Calculated properties

Task: estimate the r²SCAN+U result for FeGeSbO6 [#102].
Answer: net magnetic moment 0.00 μB per atom

Task: estimate the DFT (r2SCAN) result for Cu5Ge [#155].
Answer: mean ε2 of the transitions between bands from 800 to 2500 nm 60.4, mean absorption of a small sphere in water from 700 to 1350 nm 2.5 μm² per μm³ and mean absorption of a small sphere in water from 400 to 700 nm 19.8 μm² per μm³

Task: estimate the the Bethe-Salpeter equation for an X-ray absorption spectrum (on r²SCAN's bands) result for CuAlSnS4 [#74] (element: S, site: S2) (remark: at one of S's 2 sites).
Answer: cross-section at the first peak of the S K edge by the Bethe-Salpeter equation 0.19 Mb

Task: estimate the HSE06 with spin-orbit coupling where it matters, at 300 K result for AgMg2GaS4 [I-42m] (carriers: holes).
Answer: density-of-states mass of the holes in HSE06 5.95 mₑ

Task: estimate the r²SCAN+rVV10 result for lead hydroxychloride (Pb(OH)Cl) [#12].
Answer: shear modulus 15 GPa and Young's modulus 39 GPa

Q: What does DFT (r2SCAN) give for Y2CTe [R-3m]?
A: The bulk modulus is 91 GPa.

Q: What does strained cells' stresses (r²SCAN+rVV10) give for Tl2CdSnTe4 [#121] (temperature: 900, bands: hse06, carriers: holes, doping: 19)?
A: The longitudinal modulus, as AMSET was given it is 46 GPa.

Task: estimate the r²SCAN+rVV10 result for HgSnSe [#67].
Answer: bulk modulus 33 GPa